DFT results

r²SCAN predicts that an In atom (bonded to 6 O; 3.61 Å from the defect) at interstitial H (charge -1; as H on metal; nearest metals Ga at 1.6 Å, Zn at 2.5 Å, Zn at 2.8 Å, Ga at 3.1 Å and Ga at 3.2 Å) in a-InGaZnO4 (cooling rate 270 K/ps) (remark: not checked against measurements; a learned potential made the glass; usually not the lowest form at this charge; without the cell's charged background, about 0.2 eV higher per unit of positive charge; with the core hole its sign may differ) has an initial-state contribution to the In 1s binding energy shift from the average over In atoms in the defect-free film of 0.19 eV and an initial-state chemical shift of the In 1s XPS binding energy from the same atom's defect-free value of -0.09 eV.